Computed values

Crystal & Case & Theory & Remark & E(+2/+1) − EV in terms of the 4H-SiC valence band edge [eV] & E(+1/0) − EV in terms of the 4H-SiC valence band edge [eV] \\
\hline
C dangling bond (backed by three Si, a C adatom over a second-layer C) with P in place of the C near the interface of SiO2 on the polar faces of 4H-SiC & in a-SiO₂ 0.4 Å from interface 1, the Si-face 4H-SiC(0001)/a-SiO₂ interface & HSE06 & one site in one model; this method missed its lab check & 0.59 & 0.95 \\